Calculated properties

[r²SCAN+rVV10] α-cristobalite SiO2(101) with 4.9 Si-CH3 per nm², etch step (*O)3Si(CH3) + HF(g) + NH3(g) → (*O)3SiF + CH4(g) + NH3(g) (HF replacing CH3, with NH3 as the proton's relay), 1.63 nm² cell: Si-F distance at the transition state (a bond that the reaction forms) = 1.65 Å, N-H distance at the transition state (a bond that the reaction forms) = 1.02 Å, C-H distance at the transition state (a bond that the reaction forms) = 1.54 Å, F-H distance at the transition state (a bond that the reaction breaks) = 2.45 Å, N-H distance at the transition state (a bond that the reaction breaks) = 1.23 Å, Si-C distance at the transition state (a bond that the reaction breaks) = 2.21 Å
[r²SCAN+rVV10] Si(110) with a single hydrogen atom chemisorbed on each first-layer silicon atom, etch step (*Si)(*SiH)2Si• + CHF3(g) → (*Si)(*SiH)2SiF + CHF2(g) (the dangling bond taking F from CHF3), 1.25 nm² supercell: Si-F distance at the transition state (a bond that the reaction forms) = 2.02 Å, F-C distance at the transition state (a bond that the reaction breaks) = 1.71 Å, lower bound on the transition state's imaginary frequency = 693 cm-1